DFT results

Q: What does r²SCAN+rVV10 give for Cu2CdSnTe3S (space group Cm)?
A: The tin electric field gradient (Vzz) is 3.73 ×10²¹ V/m², the electric field gradient asymmetry η at the tin nucleus is 0.02, the sulfur electric field gradient (Vzz) is 8.92 ×10²¹ V/m², the electric field gradient asymmetry η at the sulfur nucleus is 0.19, the S NQCC (absolute value) is 15.0 MHz and the highest zero-field quadrupole resonance frequency of the S nuclei is 7.53 MHz.

Q: What does DFT-r2SCAN give for Nb3Be2 (space group P4/mbm)?
A: The enthalpy of formation is -0.15 eV atom⁻¹.

Task: estimate the DFT-r2SCAN result for Sr4LaAg5 (space group P4/mmm).
Answer: enthalpy of formation -0.24 eV atom⁻¹

Q: What does r²SCAN+U give for NiCr15O24 (space group R3)?
A: The per-atom electron population of the occupied Ni(3d) states is 8.2, the band center ε_3d − EF of occupied Ni states is -3.18 eV, the per-atom electron population of the occupied Cr(3d) states is 4.1, the band center ε_3d − EF of occupied Cr states is -2.44 eV, the per-atom electron population of the occupied O(2p) states is 5.0 and the band center ε_2p − EF of occupied O states is -3.87 eV.